With r2SCAN+rVV10, we obtain for an Al atom (in AlCl2; bonded to 2 Cl, and to 2 O of the surface) of the adsorbed product of the step O-H* + AlCl3 → O-AlCl2* + HCl on Ge(100)-(2×1), with one OH and one H on each dimer, and every OH on the same side of the row (coverage 0.78 per nm²) (remark: the product may have lower forms) a d_min(Al–Cl) of 2.11 Å, a distance from Al to its farthest bonded Cl neighbor of 2.13 Å, a d_min(Al_ads–O_surf) of 1.72 Å, a length of the longest bond from aluminum to surface oxygen of 1.87 Å and a height above the topmost non-hydrogen atom of the adsorbate-free surface of 0.8 Å.
Calculations on an Al atom (bonded to 3 Cl, and to O of the surface) of intact adsorbed AlCl3 on α-quartz SiO2(10-10) with 7.6 vicinal silanols per nm² (surface coverage 0.76 nm⁻²) with r2SCAN+rVV10 yield a d_min(Al–Cl) of 2.10 Å, a distance from Al to its farthest bonded Cl neighbor of 2.13 Å, an Al–O bond length to the surface of 1.85 Å and a height above the topmost non-hydrogen atom of the adsorbate-free surface of 1.7 Å.